Calculated properties

Q: What does DFT-r2SCAN give for Sr2MoO5 in P1?
A: The electron band mass is 4.60 m₀.